Simulation summary

When a neutral In vacancy defect (Vac_In) (next to 3 As and 1 P) in CuPt-ordered In2PAs (28 atoms per supercell) is calculated with PBEsol, the average outward relaxation of the first-neighbor shell around the defect is -0.409 angstrom and the largest displacement magnitude among host-lattice atoms is 0.473 angstrom.
When a neutral vacancy (Vac_Te) in trigonal Te (27 atoms per supercell) is calculated with PBEsol, the average outward relaxation of the first-neighbor shell around the defect is -0.132 angstrom and the largest displacement magnitude among host-lattice atoms is 0.178 angstrom.